DFT results

Ge₄Se₃Te (P2₁/m, #11); r2SCAN+rVV10; formation enthalpy: -0.15 eV/atom
TiBaS₄ (C2/c, #15); r²SCAN; formation enthalpy: -1.55 eV/atom
Ba3Mg5ZnSb6 (P31m); PBEsol; formation enthalpy: -0.73 eV/atom
beta-Sr2SiO4 (P21/c); HSE06; formation enthalpy: -3.16 eV/atom [measured: formation enthalpy = -2329 kJ/mol (monoclinic)]